Calculated properties

When the elementary step NH3* → NH2* + H* on Mo(110) precovered with 2.3 cyclopentadienyl groups per nm² (1.75 nm² surface supercell) is calculated with harmonic transition-state theory on rev-vdW-DF2 (remark: this method missed its lab check on clean surfaces' barriers), the log10 of the forward rate coefficient in s⁻¹ at 200 °C is 7.4, the log10 of the forward rate coefficient in s⁻¹ at 300 °C is 8.3, the log10 of the forward rate coefficient in s⁻¹ at 400 °C is 8.9 and the log10 kb (s⁻¹ per site, unit coverages) at 300 °C is -0.4.

We ran harmonic transition-state theory on RPBE//rev-vdW-DF2 on the reaction C6H6* + O* → cyclo[CCHCHCHCHCH]* + OH* on Ru(10-15) and found that its log10 of the forward rate constant in site⁻¹ s⁻¹ at 200 °C and unit coverages is -3.7, its log10 of the forward rate constant in site⁻¹ s⁻¹ at 300 °C and unit coverages is -0.9, its log10 of the forward rate constant in site⁻¹ s⁻¹ at 400 °C and unit coverages is 1.1 and its log10 kb (s⁻¹ per site, unit coverages) at 300 °C is 2.0.